{"compound": "TaW2ReP4", "space_group": "C2", "method": "DFT-PBEsol", "phonon-limited resistivity at 300 K [μΩ cm]": 20.2}
{"compound": "Ti₃SiN₂", "space_group": "P6₃/mmc", "system": "in the Ti₃GeN₂ lattice", "method": "DFT-PBEsol", "phonon-limited resistivity at 300 K [μΩ cm]": 47.0}
{"compound": "ZrTi2Ru3", "space_group": "P4/mmm", "method": "DFT-r2SCAN", "phonon-limited resistivity at 300 K [μΩ cm]": 7.0}
{"compound": "ScAuZnAl intermetallic", "space_group": "F4̄3m", "method": "DFT-PBEsol", "remark": "doubtful: two programs disagree under PBEsol", "phonon-limited resistivity at 300 K [μΩ cm]": 21.6}
{"compound": "Ru5Ge2Si3", "space_group": "P4/mmm", "method": "DFT-r2SCAN", "phonon-limited resistivity at 300 K [μΩ cm]": 5.5}
{"compound": "SrLaAgIn", "space_group": "F-43m", "method": "DFT-PBEsol", "phonon-limited resistivity at 300 K [μΩ cm]": 50.1}
{"compound": "TaZnGa2", "space_group": "P4/mmm", "method": "DFT-PBEsol", "phonon-limited resistivity at 300 K [μΩ cm]": 20.6}
{"compound": "TiTa₂Mo₅ intermetallic", "space_group": "I4/mmm", "method": "DFT-r2SCAN", "phonon-limited resistivity at 300 K [μΩ cm]": 6.5}
{"compound": "LaMgPd₂Zn intermetallic", "space_group": "I4̄m2", "system": "in the SrMgPd₂Zn lattice", "method": "DFT-PBEsol", "phonon-limited resistivity at 300 K [μΩ cm]": 18.9}
{"compound": "platinum telluride Pt₂Te", "space_group": "P6₃/mmc", "method": "DFT-PBEsol", "phonon-limited resistivity at 300 K [μΩ cm]": 13.9}
{"compound": "CaHfCu₄Al₂ intermetallic", "space_group": "P6̄m2", "method": "DFT-r2SCAN", "phonon-limited resistivity at 300 K [μΩ cm]": 22.7}
{"compound": "Ta2HfB6", "space_group": "P6/mmm", "system": "on the lattice of Ta2NbB6", "method": "DFT-PBEsol", "phonon-limited resistivity at 300 K [μΩ cm]": 6.5}